Computed values

pristine TiN(100), recoil ejection of N from the surface, kick 25° from the outward normal at a random open azimuth to the N atom, which has 5 N-Ti bonds to the surface and is outermost, 0.71 nm² cell at 0 K | r²SCAN+rVV10 on r²SCAN geometries (remark: not checked against measurements) | frozen-atom removal energy (to take neutral N far away with every atom frozen): 8.49 eV
NH2/NH-terminated amorphous Si3N4 after structural rearrangement, recoil ejection of NH from the surface, outward momentum normal to the surface imparted to the entire NH moiety, attached via 2 N–Si bonds with its N lying 2.12 Å beneath the topmost atom, 1.16 nm² simulation cell, 0 K | r²SCAN+rVV10 on r²SCAN geometries (remark: not checked against measurements; a learned potential made the glass) | frozen-atom removal energy (to take neutral NH far away with every atom frozen): 7.40 eV
rearranged form of amorphous SiO2 with OH, recoil ejection of O from the surface, primary knock-on atom O, 1.59 Å deeper than the outermost atom, 2 O–Si bonds to the slab, directed along the normal toward vacuum, 1.45 nm² cell, 0 K | r²SCAN (remark: not checked against measurements; a learned potential made the glass) | frozen-atom removal energy (to take neutral O far away with every atom frozen): 9.31 eV
H-terminated Si(111) (one H per surface Si) after addition of 2.6 HF per nm², recoil ejection of H from the surface, H bonded to 1 surface Si atom and 1.44 Å lower than the highest atom, initial velocity along the outward normal, 1.15 nm² supercell, T = 0 K | r²SCAN (remark: this method missed its lab check on differences between elements' cohesive energies) | frozen-atom removal energy (to take neutral H far away with every atom frozen): 3.63 eV
bare α-Al2O3(0001), recoil ejection of Al from the surface, primary knock-on atom Al, 1.01 Å deeper than the outermost atom, 6 Al–O bonds to the slab, directed along the normal toward vacuum, 1.37 nm² cell, 0 K | HSE06 on r²SCAN geometries (remark: not checked against measurements) | frozen-atom removal energy (to take neutral Al far away with every atom frozen): 17.15 eV
fluorinated monoclinic HfO2(001), with 7.6 bridging F per nm², recoil ejection of F from the surface, kick 25° from the outward normal at a random open azimuth to the F atom, which has 2 F-Hf bonds to the surface and is outermost, 1.06 nm² cell at 0 K | r²SCAN+rVV10 on r²SCAN geometries (remark: not checked against measurements) | frozen-atom removal energy (to take neutral F far away with every atom frozen): 7.41 eV
monolayer of MoS2, then modified (S replaced by O: 0.7 per nm²), recoil ejection of O from the surface, primary knock-on atom O, 0.54 Å deeper than the outermost atom, 3 O–Mo bonds to the slab, directed along the normal toward vacuum, 1.40 nm² cell, 0 K | r²SCAN (remark: not checked against measurements) | frozen-atom removal energy (to take neutral O far away with every atom frozen): 7.03 eV
rearranged form of fluorinated β-Ga2O3(010), with terminal F and bridging F, recoil ejection of F from the surface, topmost F, bonded to 1 surface Ga atom, initial velocity along the outward normal, 1.37 nm² supercell, T = 0 K | r²SCAN (remark: not checked against measurements) | frozen-atom removal energy (to take neutral F far away with every atom frozen): 5.16 eV
bare WC(0001), ending in W, recoil ejection of C from the surface, primary knock-on atom C, 1.35 Å deeper than the outermost atom, 6 C–W bonds to the slab, directed along the normal toward vacuum, 0.88 nm² cell, 0 K | RPBE on r²SCAN geometries (remark: not checked against measurements) | frozen-atom removal energy (to take neutral C far away with every atom frozen): 9.75 eV
Cl/Ge(111) with one Cl atop every surface Ge atom, recoil ejection of Cl from the surface, topmost Cl, bonded to 1 surface Ge atom, initial velocity along the outward normal, 1.25 nm² supercell, T = 0 K | r²SCAN+rVV10 on r²SCAN geometries (remark: the same calculation in r2SCAN missed its lab check on differences between elements' cohesive energies) | frozen-atom removal energy (to take neutral Cl far away with every atom frozen): 3.63 eV
initially adsorbate-free Cu(111) slab with H added at an areal density of 18.2 nm⁻², recoil ejection of H from the surface, topmost H, bonded to 3 Cu atoms of the slab, initial velocity along the outward normal, 0.66 nm² supercell, T = 0 K | RPBE on r²SCAN geometries (remark: the same calculation in r2SCAN missed its lab check on differences between elements' cohesive energies) | frozen-atom removal energy (to take neutral H far away with every atom frozen): 2.08 eV
(100) face of Si0.5Ge0.5, 2×1 reconstructed and covered with one hydrogen per dimer atom, after gaining 0.8 HF units per square nanometer, recoil ejection of F from the surface, F bonded to 1 surface Si atom and 0.76 Å lower than the highest atom, initial velocity along the outward normal, 1.22 nm² supercell, T = 0 K | PBEsol on r²SCAN geometries (remark: not checked against measurements) | frozen-atom removal energy (to take neutral F far away with every atom frozen): 6.32 eV